Computed values

K$_{8}$Cu$_{3}$O$_{8}$ in P$\bar{1}$, No. 2 by r2SCAN → largest atomic moment 0.55 μB, magnetisation 0.04 T, lead of parallel spins over the best other order 0.0 meV per magnetic atom